Crystal, Symmetry, Method, Result
Nb₆Cu₃Ag, Amm2, r²SCAN, density of states within about 0.4 eV of the Fermi level 0.575 states/eV per atom; highest zone-centre vibration of the computed cell 249.6 cm⁻¹; energy of mixing from Nb3Cu2 and Nb3Ag2 in the I4/mmm structure 18.08 meV/atom
SnWPt₂S₄Se₄, C2/m, r2SCAN+rVV10, volume 21 Å³/atom
MgRh₂ZnGa₂, P3̄m1, GGA-PBEsol, resistivity at 300 K 20 μΩ cm
In3AlBi4, Pm, GGA-PBEsol, elastic Debye temperature 152.6 K